Simulation summary

Compound  Symmetry  Functional  Remark  Result
CuPdBa₂  R3m, no. 160  r2SCAN+rVV10  metallic, and in good metals electrons carry most of the heat  r²SCAN Wiedemann-Franz electronic thermal conductivity κel at 300 K 25 W/(m·K); bulk modulus divided by modulus of rigidity 2.94; longitudinal wave velocity 2.37 km/s; sound velocity vT (shear mode) 1.15 km/s; average speed of sound 1.29 km/s; θD 116 K; κ_min 0.24 W/(m·K)
Hf₄N  Pm3̄m, no. 221  r2SCAN  metallic, and in good metals electrons carry most of the heat  PBEsol Wiedemann-Franz electronic thermal conductivity κel at 300 K 29 W/(m·K); bulk modulus divided by modulus of rigidity 1.79; longitudinal wave velocity 4.48 km/s; sound velocity vT (shear mode) 2.53 km/s; average speed of sound 2.82 km/s; θD 319 K; κ_min 0.77 W/(m·K)